DFT results

With DFT (PBEsol), we obtain for orthorhombic Ta5Mo3 [Cmmm, #65] a minimum optical phonon frequency ω_min at the Γ point (imaginary modes negative) of 96.43 cm-1, an e-ph coupling constant of 0.477 and an electronic MFP λe (T = 300 K) of 7.604 nm.